First-principles data

Q: What does DFT (r2SCAN) give for Ir4MnEr [F-43m] (remark: not the ground state)?
A: The density of states within about 0.2 eV of the Fermi level is 0.873 states/eV per atom, the spin polarisation near the Fermi level is -21.58 % and the largest spin moment on one atom is 4.297 μB.